Calculated properties

DD-r2SCAN run on baddeleyite (ZrO₂), germanium on the zirconium site neighboring magnesium on the zirconium site (Ge_{Zr}–Mg_{Zr}), in its lowest form at each charge (remark: the pair may not be bound; not checked against measurements) finished: trace of the relaxation volume tensor for q = -4, E_F at the VBM = 16.6 Å³, relaxation volume in charge state -4 with the Fermi level at the conduction band minimum = 15.3 Å³, gradient of formation energy against tensile biaxial strain, (001) plane, charge -4, p-type limit (E_F at VBM) = -249 meV/%, strain derivative of the defect formation energy under uniaxial tension along [100], charge state -4, Fermi level at the VBM = -259 meV/%
HSE06 on r2SCAN geometries run on amorphous In-Ga-Zn oxide (In:Ga:Zn = 2:1:1), O atom (bonded to 1 In, 1 Ga and 1 Zn; 2.91 Å from the defect) at an O vacancy with one H 3.1 Å away (charge -1; as H on metal; the missing O was bonded to 1 Ga and 2 Zn; the metals nearest to the vacant site are Zn at 1.6 Å, Ga at 1.6 Å, Zn at 2.2 Å, Zn at 2.6 Å and In at 3.3 Å) (remark: such values missed their lab check; a learned potential made the glass; the structure isn't a minimum in HSE06; it may ionize in a larger cell; metals trap two of the electrons, and in HSE06 such forms are almost never as stable as charge +1) finished: ¹⁷O NMR quadrupolar coupling parameter C_Q = 4.52 MHz
r2SCAN+rVV10 run on shorted KNbO₃ FeCAP (P4mm phase, (001) orientation) with SrO-terminated SrNbO₃(001) on both sides, 17 cation planes thick, ending in NbO2, cubic perovskite SrNbO3 strained to fit the film, started as one domain, polarity named as it started, at the interface that the polarization points toward (remark: not checked against measurements; the film split into two opposed domains, so its polarization and field are only means) finished: areal number density of film Nb to electrode O contacts = 6.3 per nm², min. contact length (film Nb to electrode O) = 2.16 Å, mean separation of film Nb and electrode O atoms in contact across the interface = 2.16 Å, areal number density of film O to electrode Sr contacts = 25.4 per nm², min. contact length (film O to electrode Sr) = 2.65 Å, mean separation of film O and electrode Sr atoms in contact across the interface = 2.65 Å
r2SCAN meta-GGA run on cubic Y2O3 (Ia-3), Ge on Y's site next to a vacancy of O, charge -3, on the Y site with 6 O at 2.25 to 2.33 Å (remark: such values missed their lab check, which had only other elements) finished: initial-state Y 3d core-level binding energy shift relative to the pristine crystal for an atom 4.2 Å from the defect center = -0.93 eV, initial-state Y 3d core-level binding energy shift relative to the pristine crystal for an atom 4.5 Å from the defect center = -0.94 eV, initial-state Y 3d core-level binding energy shift relative to the pristine crystal for an atom 4.6 Å from the defect center = -1.08 eV
ωB97M-V/SMD//B3LYP-D4 run on second intermediate minimum on the reaction profile for Si–N scission by OH⁻ in the water-solvated silicon nitride model cluster Si(NH₂)₃-NH₂, 2 further explicit waters, etchant at 1 mol/L, associative path; at this point: adduct finished: Si(central)–N(leaving) Wiberg index = 0.39, q_IAO(central Si) = 1.72 e, IAO partial charge of the leaving nitrogen atom = -0.79 e, WBI(Si–O, new bond) = 0.57
r2SCAN meta-GGA run on amorphous In-Zn-O with In:Zn = 1:5, Zn atom (bonded to 4 O; 3.56 Å from the defect) at interstitial H (charge +1; as a hydroxyl; nearest metals Zn at 2.4 Å, Zn at 2.5 Å, Zn at 2.5 Å, Zn at 2.6 Å and In at 2.7 Å) (remark: not checked against measurements; a learned potential made the glass; without the cell's charged background, about 0.2 eV higher per unit of positive charge; with the core hole its sign may differ) finished: initial-state ΔBE(Zn 1s) vs. the Zn mean in the defect-free film = -0.38 eV, Zn 1s binding energy shift in the initial-state approximation, relative to the same atom without the defect = -0.14 eV
rev-vdW-DF2 run on bare monoclinic HfO2(-111), band of the antisymmetric Mo-F stretch of F bonded to Mo (one mode per cell) at the reacting site after the step MoF6 → MoF5* + F*, 1.3 nm² cell (remark: other bonds also changed, which the equation doesn't show; the product may have lower forms) finished: average interatomic distance in the bonds that stretch = 1.858 Å
transition-state theory on PBEsol run on a single Co adatom on Al(111) under 3% of biaxial tension (remark: not checked against measurements; the adatom is metastable, as it's lower once it enters or rearranges the surface; it's partly embedded in the top layer; the prefactor is assumed, and may be tenfold off) finished: hopping rate per path in the easiest direction at 25 °C = 250 s⁻¹, hopping rate per path in the easiest direction at 100 °C = 38000 s⁻¹, hopping rate per path in the easiest direction at 250 °C = 1.3e+07 s⁻¹, hopping rate per path in the easiest direction at 400 °C = 3.5e+08 s⁻¹
HISS run on α-quartz SiO₂ (P3₂21), fluorine on the oxygen site neighboring a missing oxygen atom (F_{O}–v_{O}), net spin 0 μB at charge +3 and 1 μB at charge +2, in a metastable form at charge +2 (remark: one charge is never the lowest (negative U); the pair isn't bound at some charges; an unsure charge correction) finished: configuration-coordinate difference ΔQ between the q = +3 and q = +2 equilibrium geometries = 9.81 amu^½ Å, maximum atomic displacement between charge states +3 and +2 = 1.01 Å
DD-PBE0 run on an O vacancy in amorphous In-Y oxide (In:Y = 5:1) (remark: a learned potential made the glass; not checked against measurements) finished: site-to-site standard deviation of the minimum single-hop vacancy migration barrier, q = +2 = 0.39 eV
ωB97X-D3(BJ) run on gas-phase protolysis Pt(CH3)(cod)(OH) + H2O → Pt(cod)(OH)2 + CH4, cod: 1,5-cyclooctadiene finished: entropy of the singlet transition state relative to the separated reactants at 298 K and 1 bar = -159.6 J/(mol K), zero-point energy correction to the activation enthalpy from separated reactants (singlet pathway) = -4.0 kJ mol⁻¹
r2SCAN+rVV10//rev-vdW-DF2 run on reaction Me-amd* → CH3CNCH3* + CH3N* on Al-terminated Ni2Al3(10-11), Me-amd: N,N'-dimethylacetamidinate (remark: not checked against measurements) finished: reaction energy for separately adsorbed reactants and products = -0.58 eV
HSE06 ΔSCF on r2SCAN geometries run on amorphous Ga-Zn oxide (Ga:Zn = 5:1), O atom (neighbours Ga at 1.80 Å (which has 4 O), Ga at 1.86 Å (6 O), Ga at 2.33 Å (5 O); 3.69 Å from the defect) at an O vacancy (charge 0; the missing O was bonded to 3 Ga; nearest metals Ga at 1.3 Å, Ga at 1.4 Å, Ga at 3.0 Å, Ga at 3.2 Å and Ga at 3.5 Å) (remark: not checked against measurements; a learned potential made the glass; includes a lasting rearrangement of the glass) finished: O 1s chemical shift in binding energy, referenced to the average of all O sites in the defect-free film = -1.13 eV
optB88-vdW//rev-vdW-DF2 run on atomic Si adsorbed on Si-terminated tetragonal MoSi2(112) precovered with 14.5 O per nm², 1.24 nm² cell (remark: the same calculation in rev-vdW-DF2 missed its lab check on clean surfaces; the surface itself rearranges; the layer rearranges into a higher form than its reference, and a lower one may exist; the layer has a lower arrangement that the search missed; may include a further rebuilding of the surface) finished: formation energy referenced to gas-phase SiH₄ and H₂ = 1.01 eV, weakening of adsorption relative to the clean surface (positive if weaker) = 1.03 eV
PBEsol on r2SCAN+rVV10 geometries run on shorted metal-ferroelectric-metal structure of Pca2_1 ZrO₂(001) with O-terminated IrO₂(100) as top and bottom electrodes, 8 cation planes thick, rutile IrO2 strained to fit the film, single domain, polarization counted from cubic fluorite, polarized from bottom to top, with one O moved from the film's outermost layer into the electrode at the bottom interface, one per 80 Å², neutral cell (remark: the same calculation in r2SCAN+rVV10 missed its lab check; an electrode reconstructed; the film didn't stay uniform, so its phase and any polarization are only the starting ones) finished: energy to transfer that O atom into the electrode = 5.54 eV
r2SCAN + Kubo-Greenwood on PBEsol geometries run on amorphous-phase Ni₇₂Al₁₈O₁₀, melt-quenched, begun with parallel moments, atoms at rest, two spin channels in parallel (remark: the same calculation in PBEsol missed its lab check on glasses; spin mixing could raise it; its elements have begun to separate, so it may depend on the cell's size; this functional tends to overestimate metals' moments; a learned potential made the glass) finished: residual electrical resistivity = 95.4 uOhm cm
HSE06 hybrid DFT run on C_O + H near the a-Al₂O₃/bixbyite-In₂O₃(001) interface, 0.4 Å into the amorphous Al2O3 from interface 1 (remark: one site in one model; the defect moves or rebonds away from this site; the passivant doesn't stay bonded at the defect; a nearby site is lower; a lower state of another sort isn't counted; includes a wider rearrangement of the stack; an unsure charge correction; its depth differs with its charge; not checked against measurements) finished: energy change on passivation, with atoms drawn from or returned to molecular H₂ and the Fermi energy at the bandgap center of bixbyite-phase In₂O₃ (negative if energy is released) = -1.77 eV
PBEsol on HSE06 geometries run on monoclinic HfO₂(001)/amorphous SiO₂ stack, O vacancy (charge -2; 5.9 Å into the monoclinic HfO2 from the interface; nearest its centre are Hf at 1.8 Å, Hf at 1.9 Å and Hf at 2.0 Å) in a stack (remark: atoms' shifts narrowly missed their lab check; one small model of the interface) finished: change in initial-state O 1s binding energy caused by the defect at one atom 3.5 Å from its centre = -0.35 eV, change in initial-state Hf 4f binding energy caused by the defect at one atom 3.6 Å from its centre = -0.52 eV, change in initial-state O 1s binding energy caused by the defect at one atom 3.7 Å from its centre = -0.28 eV
harmonic transition-state theory on RPBE//rev-vdW-DF2 run on the reaction SiHCl3* → SiHCl2* + Cl* on Si-terminated tetragonal WSi2(112) precovered with 4.0 N(CH3)2 per nm², 1.24 nm² cell (remark: the barrier may be too low, as DFT didn't follow the whole path) finished: log₁₀(k_−1/s⁻¹), reverse step, per site with θ = 1 for each reacting adsorbate, T = 300 °C = 8.1, log10(reaction probability per collision from the gas) at 300 °C, site blocking by the layer ignored = -16.1
rev-vdW-DF2 run on N ingress at the Sc-terminated (010) face of ScSi, axes c < a < b, 1.7 N atoms/nm², from its most stable site on the surface to that up to 2.15 Å deep (remark: not checked against measurements; run without spin, though it may be magnetic) finished: overall electronic energy barrier (w/o ZPVE) = 1.60 eV, zero-point energy (ZPE) contribution to the activation barrier = 0 eV, kinetic prefactor (300 °C) = 5.3e+12 s⁻¹
rev-vdW-DF2 run on reaction HfCpCl3* + H* → HfCpCl2* + HCl* on Si-terminated HfSi(210) (axes b < c < a) (remark: a reactant or product has no intact minimum) finished: d_TS(Hf-Cl), breaking bond = 4.88 Å, Cl-H bond length in the transition state (forming bond) = 1.44 Å, TS imaginary mode frequency with a frozen slab (absolute value) = 70 cm-1, net charge on the adsorbate at the saddle point (Bader partitioning) = -0.27 e, ΔE_ZPE‡ for the forward reaction = -0.07 eV
transition-state theory on RPBE with PBEsol's prefactor run on a single W adatom on Cu(111) with Cr in a quarter of its top layer (remark: not checked against measurements; functionals disagree on its spin; the added element's arrangement is assumed; the prefactor is assumed, and may be tenfold off) finished: k_ex per path, adatom ↔ surface atom (T = 25 °C) = 4.7e-08 s⁻¹, k_ex per path, adatom ↔ surface atom (T = 100 °C) = 0.00040 s⁻¹, k_ex per path, adatom ↔ surface atom (T = 250 °C) = 12 s⁻¹, k_ex per path, adatom ↔ surface atom (T = 400 °C) = 3600 s⁻¹
r2SCAN+rVV10 run on antipolar orthorhombic Pbca Hf₀.₂₅Zr₀.₇₅O₂ with a scandium cation fraction of 6.25% and a compensating oxygen-vacancy concentration of 1.56% of O sites, stress-free, one quasi-random Zr23Hf7Sc2O63 cell finished: ECN(O) = 3.4, d_mean(O), bond length = 2.140 Å
rev-vdW-DF2 run on (CH₃)₃CNH₂* dissociation to (CH₃)₃CNH* + H* over Al-precovered, Al-terminated Al₃Ta(110) (17.2 adatoms/nm²), 1.4 nm² cell (remark: not checked against measurements) finished: reaction energy for separately adsorbed reactants and products = -0.41 eV